C1 Ca1 Se3 (R$\bar{3}$c); DFT-PBE (remark: doubtful: it includes the strain energy of another functional's geometry); formation energy: -0.3 eV/atom